## amorphous In-Ga oxide (In:Ga = 3:1), In atom (neighbours O at 2.10, 2.10, 2.12, 2.17 and 2.21 Å; nearest metal In at 3.17 Å; 2.52 Å from the defect) at an O vacancy (charge +2; the missing O was bonded to 3 In and 1 Ga; nearest metals Ga at 1.9 Å, In at 2.3 Å, In at 2.5 Å, In at 2.5 Å and In at 3.4 Å)
HSE06 ΔSCF on r2SCAN geometries results
remark: not checked against measurements; a learned potential made the glass; includes a lasting rearrangement of the glass; without the cell's charged background, about 0.2 eV higher per unit of positive charge
In 3d BE shift vs. mean In BE of the defect-free film: 0.18 eV

## amorphous multicomponent oxide with In, Ga and Zn cations in a mole ratio of 2:3:1, metal with a share of the trapped electrons at an O vacancy (charge 0)
LAK ΔSCF on r2SCAN geometries results
remark: not checked against measurements; a learned potential made the glass; some sites may ionize in a larger cell
mean In 3d core-level binding-energy shift over 5 In sites (relative to the In mean in the defect-free film): -0.62 eV
lower end of the range of In 3d binding-energy shifts ΔEb at 5 In sites (zero at the In mean of the film without defects): -1.16 eV
shift in In 3d core-electron binding energy (ΔCEBE) from the In average of the film without defects, maximum of 5 indium sites: -0.14 eV
1σ of the In 3d CLS (N = 5 sites with In as that atom): 0.43 eV

## InGaZnO₄ in P2/m, Oᵢ-W_In complex, Ga and Zn ordered in rows, charge +1, on the In site with 6 O at 2.17 to 2.23 Å, atom: In with 5 O at 2.08 to 2.28 Å, 2.1 Å from the defect
HSE06 ΔSCF on r2SCAN geometries results
remark: such values missed their lab check, which had only other elements
In 3d XPS chemical shift vs. the equivalent site in the defect-free crystal: 0.71 eV
In 3d core-level binding energy shift relative to the average over In sites in the perfect crystal: 0.73 eV

## amorphous multicomponent oxide with In, Ga and Zn cations in a mole ratio of 1:1:2, In atom (neighbours O at 2.10, 2.17, 2.21, 2.21, 2.25 and 2.28 Å; nearest metal Zn at 3.01 Å), defect-free quenched configuration #6
r2SCAN ΔSCF results
remark: not checked against measurements; a learned potential made the glass
In 3d BE shift vs. mean In BE of the defect-free film: 0.04 eV

## amorphous multicomponent oxide with In, Ga and Zn cations in a mole ratio of 4:1:1, In atom (neighbours O at 2.13, 2.13, 2.14 and 2.14 Å; H at 1.83 Å; nearest metal Zn at 3.16 Å; 1.83 Å from the defect) at interstitial H (charge -1; as H on metal; nearest metals In at 1.8 Å, Zn at 2.1 Å, In at 2.6 Å, Zn at 2.8 Å and In at 3.0 Å)
LAK ΔSCF on r2SCAN geometries results
remark: not checked against measurements; a learned potential made the glass; usually not the lowest form at this charge; without the cell's charged background, about 0.2 eV higher per unit of positive charge
In 3d BE shift vs. mean In BE of the defect-free film: -0.06 eV

## amorphous In-Zn-O with In:Zn = 1:1, nearest metal to an H on metal at an O vacancy holding two H (charge 0)
HSE06 ΔSCF on r2SCAN geometries results
remark: not checked against measurements; a learned potential made the glass; most sites include a lasting rearrangement of the glass
mean In 3d core-level binding-energy shift over 5 In sites (relative to the In mean in the defect-free film): 0.02 eV
lower end of the range of In 3d binding-energy shifts ΔEb at 5 In sites (zero at the In mean of the film without defects): -0.11 eV
shift in In 3d core-electron binding energy (ΔCEBE) from the In average of the film without defects, maximum of 5 indium sites: 0.18 eV
1σ of the In 3d CLS (N = 5 sites with In as that atom): 0.11 eV

## amorphous In-Ga-Zn oxide (In:Ga:Zn = 4:2:3), In atom (neighbours O at 2.11, 2.17, 2.19, 2.26 and 2.35 Å; H at 1.83 Å; nearest metal In at 3.03 Å; 1.83 Å from the defect) at an O vacancy holding one H (charge +1; as H on metal; the missing O was bonded to 3 In; nearest metals In at 2.0 Å, In at 2.5 Å, Zn at 2.8 Å, In at 2.9 Å and In at 3.3 Å)
HSE06 ΔSCF on r2SCAN geometries results
remark: not checked against measurements; a learned potential made the glass; without the cell's charged background, about 0.2 eV higher per unit of positive charge
In 3d BE shift vs. mean In BE of the defect-free film: -0.30 eV

## amorphous In-Zn-O with In:Zn = 2:1, In atom (neighbours O at 2.10, 2.13, 2.15, 2.17, 2.27 and 2.62 Å; nearest metal Zn at 2.76 Å), defect-free quenched configuration #1
r2SCAN ΔSCF results
remark: not checked against measurements; a learned potential made the glass
In 3d BE shift vs. mean In BE of the defect-free film: -0.06 eV

## amorphous multicomponent oxide with In, Ga and Zn cations in a mole ratio of 1:1:4, In atom (with a share of the trapped electrons; neighbours O at 2.15, 2.17, 2.27, 2.36 and 2.53 Å; nearest metal In at 2.90 Å; 3.18 Å from the defect) at interstitial H (charge -1; as a hydroxyl; nearest metals Zn at 2.2 Å, Zn at 2.7 Å, In at 2.7 Å, Zn at 2.7 Å and Zn at 2.8 Å)
LAK ΔSCF on r2SCAN geometries results
remark: not checked against measurements; a learned potential made the glass; it may ionize in a larger cell; metals trap two of the electrons, and in HSE06 such forms are almost never as stable as charge +1; without the cell's charged background, about 0.2 eV higher per unit of positive charge
In 3d BE shift vs. mean In BE of the defect-free film: -0.55 eV

## amorphous In-Ga-O with In:Ga = 1:1, In atom (neighbours O at 2.10, 2.12, 2.18, 2.19, 2.24 and 2.28 Å; nearest metal Ga at 3.21 Å), defect-free quenched configuration #1
r2SCAN ΔSCF results
remark: not checked against measurements; a learned potential made the glass
In 3d BE shift vs. mean In BE of the defect-free film: -0.26 eV

## amorphous In₃GaZn₂O₈ capped with amorphous HfO₂, In atom (bonded to 5 O at 2.06 to 2.20 Å; 2.6 Å from the defect's centre; 3.2 Å into the amorphous In3GaZn2O8 from the interface) at N on O's site with added H (charge +3; spin moment 1 μB; 1.8 Å into the amorphous In3GaZn2O8 from the interface) in a stack
r2SCAN ΔSCF on HSE06 geometries results
remark: atoms' shifts narrowly missed their lab check; one small model of the interface; the mean of any spin-split line; includes a wider rearrangement of the stack; atoms move off their sites; a lower structure may be missing
ΔBE(In 3d) vs. the interior mean of defect-free amorphous In₃GaZn₂O₈: 0.51 eV

## amorphous In-Ga-Zn oxide (In:Ga:Zn = 5:1:3), In atom (neighbours O at 2.05, 2.13, 2.22 and 2.30 Å; H at 1.89 Å; nearest metal Ga at 2.95 Å; 1.89 Å from the defect) at an O vacancy holding one H (charge +1; as H on metal; the missing O was bonded to 2 In and 1 Zn; nearest metals In at 2.1 Å, In at 2.1 Å, Zn at 2.2 Å, In at 3.2 Å and Zn at 3.2 Å)
HSE06 ΔSCF on r2SCAN geometries results
remark: not checked against measurements; a learned potential made the glass; without the cell's charged background, about 0.2 eV higher per unit of positive charge
In 3d BE shift vs. mean In BE of the defect-free film: 0.86 eV

## amorphous multicomponent oxide with In, Ga and Zn cations in a mole ratio of 10:1:1, In atom (neighbours O at 2.01, 2.04, 2.11, 2.37 and 2.40 Å; nearest metal In at 3.06 Å; 2.48 Å from the defect) at an O vacancy (charge +2; the missing O was bonded to 3 In; nearest metals In at 2.3 Å, In at 2.5 Å, In at 3.0 Å, In at 3.2 Å and In at 3.5 Å)
LAK ΔSCF on r2SCAN geometries results
remark: not checked against measurements; a learned potential made the glass; without the cell's charged background, about 0.2 eV higher per unit of positive charge
In 3d BE shift vs. mean In BE of the defect-free film: 0.61 eV

## amorphous multicomponent oxide with In, Ga and Zn cations in a mole ratio of 3:2:1, In atom (neighbours O at 2.06, 2.17, 2.22, 2.24 and 2.40 Å; H at 1.80 Å; nearest metal Ga at 3.20 Å; 1.8 Å from the defect) at an O vacancy holding one H (charge +1; as H on metal; the missing O was bonded to 2 In and 2 Ga; nearest metals In at 2.0 Å, Ga at 2.3 Å, In at 2.3 Å, Ga at 2.4 Å and In at 2.9 Å)
LAK ΔSCF on r2SCAN geometries results
remark: not checked against measurements; a learned potential made the glass; without the cell's charged background, about 0.2 eV higher per unit of positive charge
In 3d BE shift vs. mean In BE of the defect-free film: 0.00 eV

## non-crystalline In₂O₃, In atom (with a share of the trapped electrons; neighbours O at 2.09, 2.20 and 2.27 Å; nearest metal In at 3.09 Å; 1.62 Å from the defect) at an O vacancy (charge 0; the missing O was bonded to 4 In; nearest metals In at 1.6 Å, In at 2.1 Å, In at 2.1 Å and In at 2.7 Å)
HSE06 ΔSCF on r2SCAN geometries results
remark: not checked against measurements; a learned potential made the glass; it may ionize in a larger cell
In 3d BE shift vs. mean In BE of the defect-free film: -0.38 eV

## amorphous multicomponent oxide with In, Ga and Zn cations in a mole ratio of 3:1:1, In atom (neighbours O at 2.07, 2.10, 2.11, 2.11 and 2.22 Å; nearest metal Ga at 3.18 Å), defect-free quenched configuration #2
HSE06 ΔSCF on r2SCAN geometries results
remark: not checked against measurements; a learned potential made the glass
In 3d BE shift vs. mean In BE of the defect-free film: -0.04 eV